First-principles data

At the r2SCAN level, Ta4VW (Pmmm) shows a density of states N(E) averaged over approximately E$_{F}$ ± 0.4 eV of 1.187 states/eV per atom.

At the HSE06 level, Mn2Rh3Ge (P63/mmc) (remark: not the ground state) shows a density of states N(E) averaged over approximately E$_{F}$ ± 0.4 eV of 0.449 states/eV per atom, a spin polarization near the Fermi level of 2.73 % and a highest spin moment of any atom of 4.465 Bohr magnetons.